GGA-PBEsol gives La2CdCuSi2 in P-6m2, #187 (remark: without LO-TO splitting) a highest phonon wavenumber at q = 0 (without LO–TO splitting) of 335 1/cm.
HISS predicts that K2SCl6 in C2/m, #12 (remark: without LO-TO splitting) has a highest phonon wavenumber at q = 0 (without LO–TO splitting) of 350 1/cm.
GGA-PBEsol predicts that Sn2GeC9 in P3m1, #156 (remark: without LO-TO splitting) has a highest phonon wavenumber at q = 0 (without LO–TO splitting) of 1143 1/cm.
PET-OMat-S (machine-learned potential) gives RbMgAgTe2 in I-4m2, #119 (remark: without LO-TO splitting) a highest phonon wavenumber at q = 0 (without LO–TO splitting) of 242 1/cm.
PET-MAD-S 1.6 (machine-learned potential) gives Cu2CdSiSeTe3 in Cm, #8 (-1% strain applied along the [100] axis) (remark: without LO-TO splitting) a highest phonon wavenumber at q = 0 (without LO–TO splitting) of 363 1/cm.
GGA-PBEsol predicts that ordered Mg0.5Hg0.5S0.25Se0.75 in P3m1, #156 (lattice parameters set to Cd2Hg2SSe3 values) (remark: without LO-TO splitting) has a highest phonon wavenumber at q = 0 (without LO–TO splitting) of 323 1/cm.
GGA-PBEsol gives K2AgIrCl6 in P-3m1 (remark: without LO-TO splitting) a highest phonon wavenumber at q = 0 (without LO–TO splitting) of 323 1/cm.
SevenNet-l3i5 (machine-learned potential) gives Ta2W2Mo in I4mm, #107 (+2% strain applied along the [100] axis) (remark: without LO-TO splitting) a highest phonon wavenumber at q = 0 (without LO–TO splitting) of 202 1/cm.
MEAM (force field) predicts that Co3Ni in Pm-3m, #221 (P = 6 GPa) (remark: without LO-TO splitting) has a highest phonon wavenumber at q = 0 (without LO–TO splitting) of 298 1/cm.
GGA-PBEsol predicts that In5N3As2 in C2, #5 (remark: without LO-TO splitting) has a highest phonon wavenumber at q = 0 (without LO–TO splitting) of 506 1/cm.
MACE-MPA-0 (machine-learned potential) predicts that ordered CdSn0.5Si0.5As2 in I-42m, #121 (+3.6% strain applied along the [100] axis) (remark: without LO-TO splitting) has a highest phonon wavenumber at q = 0 (without LO–TO splitting) of 321 1/cm.
GGA-PBEsol predicts that Zr2Al in P-62m (remark: without LO-TO splitting) has a highest phonon wavenumber at q = 0 (without LO–TO splitting) of 327 1/cm.